DFT results

formula, system, functional, remark, "thickness-extensional coupling factor squared, k_t² [%]"
wurtzite GaN with Zn on 18.8% of the cation sites and compensating vacancies on 6.25% of the N sites, "stress-free, one quasi-random Ga39Zn9N45 cell", DFT-r2SCAN, not checked against measurements, 2.0
"wurtzite GaN with Sc on 33.3% of the cation sites, with the dopants confined to every second basal plane", "stress-free, Ga32Sc16N48 cell", DFT-HSE06, not checked against measurements, 5.5
wurtzite GaN doped with 8.33% B on the cation sites, "(0001) film, biaxial strain ε = -1%, one quasi-random cation arrangement in a Ga44B4N48 cell", DFT-PBEsol, not checked against measurements, 0.5
wurtzite AlN with Mg on 25% of the cation sites and Sn on 25% of the cation sites, "stress-free, one quasi-random Al24Mg12Sn12N48 cell", DFT (LDA), the same calculation in r2SCAN+rVV10 missed its lab check, 9.3